First-principles data

At the LDA level, Sc₃AsS₂Se₄ (Cm, no. 8) (+2.25% [010] uniaxial strain, lateral dimensions fixed) shows an elastic strain energy of 3.986 meV atom⁻¹ and a uniaxial stress (tension positive) of 2.605 GPa.